Computed values

reaction Sc(CH3C(O)CHC(CH2)O)(acac)2* → Sc(acac)2* + CH3C(O)CHC(CH2)O* on Sc/Si-terminated ScSi(010) (axes c < a < b), acac: acetylacetonate by rev-vdW-DF2 (remark: the saddle has no imaginary mode on a rigid slab) → Sc-O distance in the transition state (breaking bond) 4.12 Å, net Bader charge on the adsorbate in the transition state -2.98 e, zero-point correction to the forward barrier -0.02 eV